Simulation summary

Crystal  Symmetry  System  Method  Remark  Result
W3Co  Pm-3n  lattice fixed to that of V3Co  DFT (r2SCAN)  -  mean distance to the nearest neighbour 2.376 Å; mean distance from the W site to its 14 nearest neighbours 2.682 Å
WO3  P-42_1m  -  DFT-PBEsol  doubtful  mean distance to the nearest neighbour 1.794 Å; shortest distance from W to its first shell of neighbours 1.774 Å; longest distance from W to its first shell of neighbours 2.111 Å